DFT results

## Hf2SnO6 [Pbcn]
r2SCANh results
heat of formation: -3.1 eV atom⁻¹

## GaCrO3 [R3c]
DFT (PBE) results
heat of formation: -1.9 eV atom⁻¹

## NaTlPbO2 [P21/m]
r2SCAN+rVV10 results
heat of formation: -1.2 eV atom⁻¹

## Ca2FeIrO6 [P21/c]
r2SCAN+rVV10 results
heat of formation: -2.1 eV atom⁻¹

## KFe2As2 [I4/mmm]
DFT (r2SCAN) results
heat of formation: -0.4 eV atom⁻¹

## BaCu2Se2 [I4/mmm]
DFT (r2SCAN) results
heat of formation: -1.0 eV atom⁻¹

## Nb6RhAu [Pm-3]
DFT (PBE) results
heat of formation: -0.2 eV atom⁻¹

## WCrB4 [P6/mmm]
DFT (r2SCAN) results
heat of formation: -0.3 eV atom⁻¹

## UO2(OH)2 [Aea2]
r2SCAN+rVV10 results
heat of formation: -2.3 eV atom⁻¹
experiment: UO2(OH)2 (phase not stated): formation enthalpy = -366.8 kcal/mol

## Sm2S2IBr [Pc]
DFT (PBE) results
heat of formation: -1.9 eV atom⁻¹

## MgS [P42/mnm]
DFT (PBE) results
heat of formation: -1.4 eV atom⁻¹
experiment: MgS (niningerite, Fm-3m): formation enthalpy = -348 kJ/mol (298.15 K)

## InAlF4 [P-421m]
r2SCAN+rVV10 results
heat of formation: -3.2 eV atom⁻¹

## LuIrC [P42/mmc]
rev-vdW-DF2 results
heat of formation: -0.5 eV atom⁻¹

## LaMgIO6 [P312]
DFT (PBE) results
heat of formation: -1.8 eV atom⁻¹

## YPaPt2 [Pmc21]
DFT (r2SCAN) results
heat of formation: -1.2 eV atom⁻¹

## CsNaS [P4/nmm]
HSEsol results
heat of formation: -1.2 eV atom⁻¹

## RbFeSiO4 [Cm]
DFT (PBE) results
heat of formation: -2.1 eV atom⁻¹

## ScCuSi2 [P4/nmm]
DFT (r2SCAN) results
heat of formation: -0.4 eV atom⁻¹

## K2PbCr2O8 [R-3m]
DFT (r2SCAN) results
heat of formation: -2.0 eV atom⁻¹

## Hg2ZnF6 [R-3]
hybrid DFT (HSE06) results
heat of formation: -1.7 eV atom⁻¹

## La2YCrO6 [P21/c]
r2SCAN+U results
heat of formation: -3.5 eV atom⁻¹

## Ba2ScOsO6 [P4/mmm]
DFT (r2SCAN) results
heat of formation: -2.7 eV atom⁻¹

## MgFeO3 [R3]
DFT (r2SCAN) results
heat of formation: -2.0 eV atom⁻¹

## BaSi3P2Se4 [P21]
r2SCAN+rVV10 results
heat of formation: -0.8 eV atom⁻¹

## KCN [Amm2]
DFT (r2SCAN) results
heat of formation: -0.3 eV atom⁻¹
experiment: KCN (Fm-3m): formation enthalpy = -113 kJ/mol (298 K)

## SrCr4O6 [P21/m]
r2SCAN+U results
heat of formation: -2.4 eV atom⁻¹

## PtAuAl3 [P3m1]
r2SCAN+rVV10 results
heat of formation: -0.7 eV atom⁻¹

## BaCuSeF [P4/nmm]
r2SCAN+rVV10 results
heat of formation: -2.3 eV atom⁻¹

## Hg2TaAsO6 [P312]
DFT (r2SCAN) results
heat of formation: -1.6 eV atom⁻¹

## Cs4SrSb2 [R-3m]
DFT (PBE) results
heat of formation: -0.4 eV atom⁻¹

## Co3(BO3)2 [C2]
r2SCAN+U results
heat of formation: -1.9 eV atom⁻¹

## Y2MnCrO7 [Imma]
hybrid DFT (HSE06) results
heat of formation: -2.7 eV atom⁻¹